Calculated properties

## hcp Co [P6_3/mmc, hexagonal]
LDA results
remark: doubtful: it includes the strain energy of another functional's geometry
energy relative to the Pm-3n phase: -117.6 meV/atom

## Ti3Ir [Immm, orthorhombic]
RPA@PBEsol results
remark: doubtful: it includes the strain energy of another functional's geometry
energy relative to the Pm-3n phase: -1.17 meV/atom